Computed values

We ran RPBE on the hcp Ru (11-21)[1-100] symmetrical tilt grain boundary containing N (with 1.19 solute atoms per square nanometre) (remark: the same calculation in r2SCAN missed its lab check) and found that its segregation energy from its most stable site in bulk Ru (negative if bound) (most stable site) is -0.52 eV.